Computed values

According to DFT (r2SCAN), Cu1 Pt9 Ta2 (space group No. 123) has an imaginary dielectric function ε2 (interband only) at 0.5 eV of 25, an imaginary dielectric function ε2 (interband only) at 0.75 eV of 26, an imaginary dielectric function ε2 (interband only) at 1 eV of 40, an imaginary dielectric function ε2 (interband only) at 1.25 eV of 48, an imaginary dielectric function ε2 (interband only) at 1.5 eV of 45 and an imaginary dielectric function ε2 (interband only) at 2 eV of 33. At the r2SCAN+rVV10 level, Bi2 Cu1 S3 (space group No. 2) shows an average atomic basin volume of bismuth from Bader analysis of 25.8 Å^3, an average atomic basin volume of copper from Bader analysis of 15.7 Å^3 and an average atomic basin volume of sulfur from Bader analysis of 26.7 Å^3.